r2SCAN meta-GGA gives crystalline ZrC on amorphous Al2O3 with 7 O/nm² between them (remark: a learned potential made the glass; this method failed its lab check) an effective workfunction Φ_eff of 4.147 eV.
r2SCAN meta-GGA predicts that a crystalline V3ScN4 gate electrode on a-HfO2, with 7 O/nm² at the interface (remark: a learned potential made the glass; this method failed its lab check) has an effective workfunction Φ_eff of 3.874 eV.
r2SCAN meta-GGA predicts that a Mn3Ni gate electrode on a-HfO2 (remark: a learned potential made the glass; this method failed a lab check: effective work function on HfO₂) has an effective workfunction Φ_eff of 4.186 eV.
r2SCAN meta-GGA gives a largely disordered CaPt gate electrode on a-Al2O3 (remark: a learned potential made the glass; this method failed its lab check) an effective workfunction Φ_eff of 3.257 eV.
r2SCAN meta-GGA gives crystalline Ir3Nb on amorphous Al2O3 with 2 O/nm² between them (remark: a learned potential made the glass; this method failed its lab check) an effective workfunction Φ_eff of 5.105 eV.
r2SCAN meta-GGA predicts that largely disordered PdZr on amorphous Al2O3 with 7 O/nm² between them (remark: a learned potential made the glass; this method failed its lab check) has an effective workfunction Φ_eff of 4.026 eV.
r2SCAN meta-GGA gives a crystalline Hf3AlC4 gate electrode on a-ZrO2 (remark: a learned potential made the glass; this method failed its lab check) an effective workfunction Φ_eff of 4.625 eV.
r2SCAN meta-GGA gives crystalline Mo3Rh on amorphous ZrO2 with 7 O/nm² between them (remark: a learned potential made the glass; this method failed its lab check) an effective workfunction Φ_eff of 4.828 eV.
r2SCAN meta-GGA gives a crystalline Ta gate electrode on a-HfO2, with 2 O/nm² at the interface (remark: a learned potential made the glass; this method failed its lab check) an effective workfunction Φ_eff of 3.830 eV.
r2SCAN meta-GGA predicts that a Tc3Ru gate electrode on a-Al2O3 (remark: a learned potential made the glass; this method failed a lab check: effective work function on HfO₂) has an effective workfunction Φ_eff of 4.104 eV.
r2SCAN meta-GGA predicts that a Hf3W gate electrode on a-SiO2 (remark: a learned potential made the glass) has an effective workfunction Φ_eff of 3.657 eV, a work function of the metal surface exposed by separating the interface of 3.447 eV and a W_sep (unrelaxed) of 3.700 J/m2.
r2SCAN meta-GGA gives a crystalline NiW gate electrode on a-Al2O3, with 7 O/nm² at the interface (remark: a learned potential made the glass; this method failed its lab check) an effective workfunction Φ_eff of 4.927 eV.
r2SCAN meta-GGA gives crystalline MoAlN2 on amorphous Al2O3 (remark: a learned potential made the glass; this method failed its lab check) an effective workfunction Φ_eff of 3.394 eV.
r2SCAN meta-GGA gives Mg3Hf on amorphous HfO2 (remark: a learned potential made the glass; this method failed a lab check: effective work function on HfO₂) an effective workfunction Φ_eff of 3.313 eV.
r2SCAN meta-GGA predicts that crystalline HfScN2 on amorphous HfO2 with 4.5 O/nm² between them (remark: a learned potential made the glass; this method failed its lab check) has an effective workfunction Φ_eff of 4.313 eV.
r2SCAN meta-GGA predicts that largely disordered Sc3Cd on amorphous HfO2 (remark: a learned potential made the glass; this method failed its lab check) has an effective workfunction Φ_eff of 3.320 eV.
r2SCAN meta-GGA predicts that a crystalline NbTiN2 gate electrode on a-HfO2, with 7 O/nm² at the interface (remark: a learned potential made the glass; this method failed its lab check) has an effective workfunction Φ_eff of 5.365 eV.
r2SCAN meta-GGA gives crystalline CuW on amorphous HfSiO4 (remark: a learned potential made the glass; this method failed its lab check) an effective workfunction Φ_eff of 4.356 eV.
r2SCAN meta-GGA predicts that BaCo on amorphous ZrO2 (remark: a learned potential made the glass; this method failed a lab check: effective work function on HfO₂) has an effective workfunction Φ_eff of 3.546 eV.
r2SCAN meta-GGA gives a W3Sc gate electrode on a-SiO2 (remark: a learned potential made the glass) an effective workfunction Φ_eff of 3.495 eV, a work function of the metal surface exposed by separating the interface of 2.983 eV and a W_sep (unrelaxed) of 2.606 J/m2.
r2SCAN meta-GGA gives a BaCa gate electrode on a-HfO2 (remark: a learned potential made the glass; this method failed a lab check: effective work function on HfO₂) an effective workfunction Φ_eff of 3.241 eV.
r2SCAN meta-GGA gives a crystalline RuTc gate electrode on a-HfSiO4 (remark: a learned potential made the glass; this method failed its lab check) an effective workfunction Φ_eff of 4.774 eV.
r2SCAN meta-GGA gives a crystalline Hf3Ta gate electrode on a-Al2O3, with 7 O/nm² at the interface (remark: a learned potential made the glass; this method failed its lab check) an effective workfunction Φ_eff of 3.673 eV.
r2SCAN meta-GGA predicts that largely disordered Ba3Pt on amorphous Al2O3 with 2 O/nm² between them (remark: a learned potential made the glass; this method failed its lab check) has an effective workfunction Φ_eff of 3.069 eV.
r2SCAN meta-GGA gives Hf3Be on amorphous SiO2 (remark: a learned potential made the glass) an effective workfunction Φ_eff of 3.705 eV and a work function of the metal surface exposed by separating the interface of 3.553 eV.
r2SCAN meta-GGA predicts that a crystalline Pt gate electrode on a-ZrO2, with 2 O/nm² at the interface (remark: a learned potential made the glass; this method failed its lab check) has an effective workfunction Φ_eff of 5.574 eV.
r2SCAN meta-GGA gives a largely disordered MoPb gate electrode on a-Al2O3, with 2 O/nm² at the interface (remark: a learned potential made the glass; this method failed its lab check) an effective workfunction Φ_eff of 4.354 eV.
r2SCAN meta-GGA gives crystalline WAlC2 on amorphous Al2O3 (remark: a learned potential made the glass; this method failed its lab check) an effective workfunction Φ_eff of 4.142 eV.
r2SCAN meta-GGA gives a Fe3Ru gate electrode on a-HfO2 (remark: a learned potential made the glass; this method failed a lab check: effective work function on HfO₂) an effective workfunction Φ_eff of 4.316 eV.
r2SCAN meta-GGA predicts that a crystalline NbTi gate electrode on a-Al2O3 (remark: a learned potential made the glass; this method failed its lab check) has an effective workfunction Φ_eff of 3.916 eV.
r2SCAN meta-GGA predicts that an Ag3W gate electrode on a-ZrO2 (remark: a learned potential made the glass; this method failed a lab check: effective work function on HfO₂) has an effective workfunction Φ_eff of 3.988 eV.
r2SCAN meta-GGA predicts that a TcZr gate electrode on a-ZrO2 (remark: a learned potential made the glass; this method failed a lab check: effective work function on HfO₂) has an effective workfunction Φ_eff of 3.859 eV.